{"compound": "initially bare β-Si3N4(10-10) surface after substitution of 3 Cl for each of 0.8 N atoms per nm²", "system": "reaction N(surface) + 3 HCl(g) → 3 Cl(surface) + NH3(g), in-plane supercell area: 1.32 nm2", "method": "HSE06//r²SCAN+rVV10", "remark": "not checked against measurements; a rebuilt layer, which a real surface needn't reach", "mean reaction energy (from zero up to this coverage) [eV]": -7.16}